With LAK ΔSCF on r2SCAN geometries, we obtain for an added Al atom (bonded to 5 O at 1.84 to 1.98 Å; 2.4 Å into the monoclinic HfO2(010) from the electrode's outer plane) at Al on N's site (2.4 Å into the monoclinic HfO2(010) from the electrode's outer plane) in a stack of metal-insulator-metal stack of monoclinic (010) HfO2 with (001) TiN electrodes and an additional oxygen dose of 3.7 × 10¹⁴ atoms/cm² (remark: atoms' shifts narrowly missed their lab check; one small model of the interface; includes a wider rearrangement of the stack; atoms move off their sites; the oxide's binding energies are probably too high) an Al 2p core-electron binding energy (CEBE) from the Fermi level, with one-line calibration to experiment of 75.40 eV.

Calculations on an Al atom (bonded to 4 O at 1.75 to 1.92 Å; 2.8 Å from the defect's centre; 3.3 Å into the amorphous Al2O3 from the electrode's outer plane) at an O vacancy (1.9 Å into the amorphous Al2O3 from the electrode's outer plane) in a stack of TiN(001)/a-Al2O3/TiN(001) stack with 5.2 extra O atoms per nm² with PBEsol ΔSCF on r2SCAN geometries (remark: atoms' shifts narrowly missed their lab check; one small model of the interface; the stack has a lower, rebuilt form; the oxide's binding energies are probably too high) yield an Al 2p core-electron binding energy (CEBE) from the Fermi level, with one-line calibration to experiment of 74.83 eV.

With PBEsol ΔSCF on r2SCAN geometries, we obtain for the mean line of the regular Al atoms inside the electrode in a stack of Ti3AlC(001)/m-HfO2(001)/Ti3AlC(001) stack (remark: one small model of the interface) an Al 2p core-electron binding energy (CEBE) from the Fermi level, with one-line calibration to experiment of 72.38 eV.

Calculations on an Al atom (bonded to 5 O at 1.78 to 1.95 Å; 3.3 Å into the amorphous Al2O3 from the electrode's outer plane) in a stack of TaN(001)/a-Al2O3/TaN(001) stack with 4.8 extra O atoms per nm² with PBEsol ΔSCF on r2SCAN geometries (remark: atoms' shifts narrowly missed their lab check; one small model of the interface; the stack has a lower, rebuilt form; the oxide's binding energies are probably too high) yield an Al 2p core-electron binding energy (CEBE) from the Fermi level, with one-line calibration to experiment of 75.19 eV.